Calculated properties

Ru₂PdSi₂ (P4/mbm, tetragonal); DFT-r2SCAN; crystallographic density Dx: 9.092 g cm⁻³; mean nearest-neighbour (NN) spacing: 2.474 Å; cell parameter a: 6.847 Å; unit cell dimension c: 2.841 Å; mean distance d_avg of the 13 nearest atoms from the Ru site: 2.710 Å
alpha′-Ag₃In (Pm-3m, cubic), +2.4% uniaxial strain parallel to [110]; vdW-DF-cx; calculated bandgap: 0.00 eV
SrCoF₆ (R-3m, rhombohedral); r2SCAN+rVV10; largest local magnetic moment (spin contribution): 3.471 μ_B
WGe2 (P6222); DFT (LDA); N(E) within ~0.2 eV of EF: 0.267 states/eV per atom
Zr₄TiVN₆ (Amm2, orthorhombic); DFT-r2SCAN; N(E) within ~0.4 eV of EF: 0.390 states/eV per atom
PbMgSe2 (Amm2), on the lattice of PbCdSe2; DFT-HSE06; calculated bandgap: 1.04 eV
Ir₃CuAl₄ (P2/m, monoclinic), lattice fixed to that of Co₃CuAl₄; DFT-r2SCAN; N(E) within ~0.2 eV of EF: 0.268 states/eV per atom
HgMg₄S₂Te₃ (R3m, rhombohedral); DFT-PBEsol; volume per atom: 29.0 Å3/atom
NbV2Sn6 (C222); DFT-r2SCAN; crystallographic density Dx: 8.229 g cm⁻³; mean nearest-neighbour (NN) spacing: 2.903 Å; cell parameter a: 5.331 Å; b-axis lattice constant: 9.200 Å; unit cell dimension c: 7.464 Å; average distance from the Sn site to the atoms in its nearest-neighbour shell: 3.146 Å
SnGe₂SeTe₂ (Cm, monoclinic), +1.5% uniaxial strain parallel to [010]; DFT-r2SCAN; cell parameter a: 18.65 Å; b-axis lattice constant: 4.266 Å; unit cell dimension c: 4.346 Å; crystallographic density Dx: 5.813 g cm⁻³; mean nearest-neighbour (NN) spacing: 2.744 Å; minimum first-shell coordination distance d_min of Ge: 2.613 Å
Te₂O₂SeS (Pm, monoclinic); rev-vdW-DF2 (remark: doubtful: it relaxed to a cell whose proportions differ from the given one's by over 8%); bulk modulus K: 32 GPa
LiTiPt₆ (P4/mmm, tetragonal); DFT-PBEsol; volume per atom: 14.4 Å3/atom
Ni13Co2 (C2/m), on the lattice of Fe13Co2; DFT-r2SCAN; magnetization M: 0.85 Bohr magnetons per atom
FePt₃ (I4/mmm, tetragonal), biaxial ε∥ = -1.5%, (001) plane; DFT-HSE06; magnetization M: 1.16 Bohr magnetons per atom; vs measured: unstrained FePt3 (disordered, Fm-3m): saturation moment per atom 1 μB (disordered by plastic deformation, 24.9 at.% Fe)
Sc₂CoAl (P4/mmm, tetragonal); HISS; magnetization M: 0.29 Bohr magnetons per atom
BaHOBr (P6₃mc, hexagonal); optB88-vdW; polycrystalline shear modulus in the Voigt-Reuss-Hill approximation: 8.41 GPa; VRH Young's modulus: 23.24 GPa; second-order elastic constant C11: 50.76 GPa; second-order elastic constant C12: 30.26 GPa; second-order elastic constant C13: 17.79 GPa